According to MGGAC, a neutral Ar interstitial (Ar<sub>i</sub>) in LiRhSe<sub>2</sub> [P-3m1] (36-atom cell) has an optical absorption threshold at 10 per micron of 1.520 eV, a R at 589 nm of 39.85 %, a 589 nm extinction coefficient of 1.519 and a n(193 nm) of 2.054. At the HSE level, Sr2Cu3InSn4 [C222] shows a density of electronic states g(E) within roughly 0.4 eV on either side of the Fermi level of 0.234 states/eV per atom. At the r²SCAN level, Ni<sub>3</sub>Cu<sub>4</sub> [C2/m] shows an a of 12.31 angstrom, a length of lattice vector b of 2.442 angstrom, a c of 5.964 angstrom, a ρ of 9.090 g cm⁻³, a mean nearest-neighbor separation of 2.395 angstrom and a β angle of the conventional unit cell of 118.8 deg. According to HISS, neutral interstitial Cd (Cd<sub>i</sub>) in CsScCdCl<sub>6</sub> [P312] (27-atom cell) has a calculated max. energy gap near E<sub>F</sub> of 3.018 eV and a calculated E<sub>gap</sub> (HOMO-LUMO) of 2.770 eV. According to HSE, a (100) slab of RhCu<sub>3</sub> [I4/mmm] (3.7 Å film) (remark: doubtful: it includes the strain energy of another functional's geometry) has a surface energy of 1.63 J/m^2. At the r2SCAN+SOC level, a Hf-for-Nb substitution (Hf<sub>Nb</sub>) in NbMo<sub>3</sub> [P4/mmm] (1 in 8) (remark: doubtful: it includes the strain energy of another functional's geometry) shows a substitution energy E<sub>sub</sub> of 0.21 eV. At the BEEF-vdW level, Au<sub>5</sub>Ag<sub>4</sub>Al [P4/mmm] shows a density of electronic states g(E) within roughly 0.4 eV on either side of the Fermi level of 0.270 states/eV per atom. At the r²SCAN level, a neutral Ti antisite on the Hf site (Ti<sub>Hf</sub>) in ordered Hf<sub>0.5</sub>Ti<sub>0.5</sub>N [R-3m] (28-atom cell, from the pure elements) (remark: doubtful) shows a formation energy of -0.13 eV. According to vdW-DF3-opt1, AlInB<sub>4</sub>N<sub>2</sub>Sb<sub>4</sub> [Cm] (remark: doubtful: it includes the strain energy of another functional's geometry) has a heat of formation of 0.06 eV atom⁻¹. According to PBEsol+DMFT, MgSnFeF<sub>6</sub> [C2] has a largest local d moment surviving at long times in the paramagnet of 3.919 μ_B and a maximum short-time (τ = 0) d-shell moment of 3.929 μ_B. According to vdW-DF-C09, RhPt<sub>5</sub>Pd<sub>4</sub> [P4/mmm] has a density of electronic states g(E) within roughly 0.2 eV on either side of the Fermi level of 1.861 states/eV per atom. At the GGA-PBEsol level, a Ge-for-Al substitution (Ge<sub>Al</sub>) (next to 9 Al and 3 Cr) in gamma2-Cr<sub>5</sub>Al<sub>8</sub> (1 in 16) shows a density of electronic states g(E) within roughly 0.4 eV on either side of the Fermi level of 0.854 states/eV per atom, a spin polarisation in the vicinity of the Fermi level of 0.14 %, a total spin moment per cell of 5.193 μ_B and a largest local magnetic moment (spin contribution) of 0.657 μ_B. At the AK13 level, P substituting for O (next to 1 Cu and 2 W) in CuGaW2O8 [C2/c] (1 in 32) shows a total spin moment per cell of 0.998 μ_B and a largest local magnetic moment (spin contribution) of 0.308 μ_B. At the r²SCAN level, a (11-20) slab of NiGeO<sub>3</sub> [R-3] (9.9 Å film) shows a magnetic moment of 0.40 Bohr magnetons per atom. According to sX-LDA, Fr₂NaAlCl₆ [Fm3̄m] has a calculated minimum direct band gap of 4.743 eV. According to r2SCAN+D4, a Ga-for-Hg substitution (Ga<sub>Hg</sub>) in mercuric selenide [P4<sub>2</sub>/mnm] (1 in 16) has a calculated E<sub>gap</sub> (HOMO-LUMO) of 0.000 eV. At the r²SCAN level, a (010) slab of Mg<sub>2</sub>La<sub>3</sub>Pt<sub>2</sub>AuIn [Amm2] (19.7 Å film) shows a workfunction of 2.75 eV. According to PBEsol+DMFT, a Mn-for-Mg substitution (Mn<sub>Mg</sub>) (4-fold site) in Mg<sub>2</sub>Mo<sub>3</sub>O<sub>8</sub> [P6<sub>3</sub>mc] (1 in 4) has a largest local d moment surviving at long times in the paramagnet of 4.767 μ_B and a maximum short-time (τ = 0) d-shell moment of 4.792 μ_B. At the HSE level, a Zn-for-In substitution (Zn<sub>In</sub>) in ordered In<sub>0.25</sub>Ga<sub>0.75</sub>P [Amm2] (1 in 4) shows a substitution energy E<sub>sub</sub> of 0.77 eV. According to r²SCAN, Mg3Ir2CuIn3 [P-62m] has a volume of 17.7 Å^3/atom. At the HSE level, a neutral Au vacancy defect (v<sub>Au</sub>) (14-fold site) in CaPd<sub>4</sub>Au<sub>8</sub> [C2/m] (26-atom cell, from the pure elements) (remark: doubtful: it includes the strain energy of another functional's geometry) shows a formation energy of 0.83 eV. At the GGA-PBEsol level, a (010) slab of GaAlBAs<sub>3</sub> [Cm] (9.4 Å film) shows a surface energy of 0.73 J/m^2. At the PBEsol+DMFT level, ScCoPdAl [F-43m] shows a largest local d moment surviving at long times in the paramagnet of 0.585 μ_B and a maximum short-time (τ = 0) d-shell moment of 1.495 μ_B. At the HSEsol level, Zr<sub>3</sub>PdZn<sub>2</sub> [P4/mmm] shows a density of electronic states g(E) within roughly 0.4 eV on either side of the Fermi level of 0.627 states/eV per atom. At the GGA-PBEsol level, a (11-20) slab of LiSrP [P-6m2] (6.4 Å film) shows a calculated band gap of 0.17 eV. At the SevenNet-0 (machine-learned potential) level, a neutral Sn vacancy (site 3 of 3) in Sn5STe4 [C2/m] (30-atom cell, from the pure elements) shows a formation energy of 0.30 eV. At the r²SCAN level, Zn substituting for In in Ti3InN [Pm-3m] (1 in 8) shows a calculated E<sub>gap</sub> (HOMO-LUMO) of 0.000 eV. According to BEEF-vdW, Zn substituting for Ga (site 3 of 4) in CdGa5Al5O16 [Cm] (1 in 5) (remark: doubtful: it includes the strain energy of another functional's geometry) has a substitution energy E<sub>sub</sub> of 2.63 eV. According to HSEsol, the (1 0 0) surface of Pb₂HfRuO₆ [I4/m] (11.3 Å thick film) (remark: doubtful: the cell may not be fully relaxed) has an E<sub>vac</sub> − E<sub>VBM</sub> of 5.49 eV. At the HSE level, a Pb-for-In substitution (Pb<sub>In</sub>) (3-fold site) in Ba<sub>3</sub>In<sub>5</sub> [P6<sub>3</sub>/mmc] (1 in 20) shows a substitution energy E<sub>sub</sub> of -0.26 eV. According to MGGAC, LiScPdSn [F-43m] has a hole eff. mass (directional harmonic avg.) of 0.302 m_0. At the HSE level, a neutral Pd vacancy defect (v<sub>Pd</sub>) (9-fold site) in Pd<sub>3</sub>Se [P1] (32-atom cell) shows a density of electronic states g(E) within roughly 0.4 eV on either side of the Fermi level of 0.325 states/eV per atom.